Calculated properties

zirconium tantalum nitride (ZrTaN) (space group No. 129) | DFT-r2SCAN | formation energy: -1.28 eV atom⁻¹